{"compound": "monoclinic Y3CuAs2O2", "space_group": "P21/c", "method": "r2SCAN+rVV10", "formation energy [eV/atom]": -2.33}
{"compound": "orthorhombic TlBiO4", "space_group": "Pmc21", "method": "r²SCAN", "formation energy [eV/atom]": -0.76}
{"compound": "orthorhombic NbCrCo2", "space_group": "Cmcm", "system": "no spin", "method": "r²SCAN", "formation energy [eV/atom]": 0.24}
{"compound": "ZrFe2Cu", "space_group": "P-4m2", "method": "r²SCAN", "formation energy [eV/atom]": -0.14}
{"compound": "Ba2ZnZrS5", "space_group": "Cmc21", "method": "r²SCAN", "formation energy [eV/atom]": -1.93}
{"compound": "triclinic Ni3V2O6", "space_group": "P-1", "method": "r2SCAN+U", "formation energy [eV/atom]": -1.75}
{"compound": "tetragonal Cs3(AsF6)F", "space_group": "P4/mbm", "method": "r2SCAN+rVV10", "formation energy [eV/atom]": -2.71}
{"compound": "CoAl2Si", "space_group": "P21/c", "method": "r²SCAN", "formation energy [eV/atom]": -0.30}
{"compound": "orthorhombic Ta2CuB2", "space_group": "Cmmm", "method": "r²SCAN", "formation energy [eV/atom]": -0.58}
{"compound": "Cu3MoO6", "space_group": "C2/c", "method": "r²SCAN", "formation energy [eV/atom]": -1.21}
{"compound": "orthorhombic calcium metaplumbate (CaPbO3)", "space_group": "Pnma", "method": "r2SCAN+rVV10", "formation energy [eV/atom]": -2.01}
{"compound": "orthorhombic Nb2InSn", "space_group": "Pmm2", "method": "r²SCAN", "formation energy [eV/atom]": -0.04}